Q: What does GGA-PBEsol give for W₃FeV₄ in Im-3m, #229 (applied [110]–[001] shear of +5.4%)?
A: The minimum optical phonon frequency ω_min at the Γ point (imaginary modes negative) is 136.1 cm-1.

Task: estimate the GGA-PBEsol result for ZnCaSbH in P3m1, #156.
Answer: total (electronic + ionic) dielectric constant 21.9